Calculated properties

GGA-PBE gives ZnSiN₂ (zinc silicon nitride) (R3m) (-2% biaxial strain in the (0001) plane) (remark: doubtful) an εs of 10.6.
r2SCAN meta-GGA gives Al₃As₂Sb (I4̄m2) (+2% biaxial strain in the (001) plane) an εs of 11.1.
DFT-LDA predicts that InScY₂N₄ (R3̄m) has an εs of 51.1.
GGA-PBE gives CsO₃Cl (R3m) (-1.5% biaxial strain in the (11-20) plane) an εs of 6.2.